Calculated properties

Compound & Case & Functional & Remark & s-projected atomic spin population (PAW sphere) [electrons] & p-orbital spin population in the atom's PAW sphere [electrons] \\
\hline
low-density a-InGaZnO4 model with ρ = 4.75 g·cm⁻³ & O atom (neighbours Zn at 1.90 Å (which has 4 O), In at 2.08 Å (4 O), In at 2.15 Å (5 O); 3.02 Å from the defect) at an O vacancy (charge +1; the missing O was bonded to 1 In and 2 Zn; nearest metals In at 1.9 Å, Zn at 2.4 Å, Zn at 2.7 Å, Ga at 3.2 Å and Ga at 3.4 Å) & HSE06 on r2SCAN geometries & a learned potential made the glass; this form is never the stable one in HSE06 & 0.011 & 0.071 \\